Computed values

## amorphous InGaZnO$_{4}$ network, reaction Zn-O + H2 → Zn-H + H-O of one molecule with one Zn-O bond, at one 1.97 Å bond of the attacked ZnO4 unit, selected for low transition-state energy, the leaving O bound to 2 Zn and 2 In at 84°, 113° and 166° from the bond
r2SCAN+rVV10 results
remark: a learned potential made the glass; reducing the cations instead may be far more favourable
ZPE of the transition state minus that of the free gas and the empty glass: 0.10 eV